Calculated properties

tetragonal Fr<sub>2</sub>PtH<sub>2</sub>(100) surface (I4/mmm, No. 139), 4.4 Å film by MS-PBEl -> electron affinity 0.87 eV